Computed values

compound; space group; theory; remark; Ga5AlSb6–Ga5AlP6 mixing energy (Cm endmembers as reference) [meV/atom]
Al1 Ga5 P5 Sb1; #8; PBE+D3(BJ); doubtful: it includes the strain energy of another functional's geometry; 33.52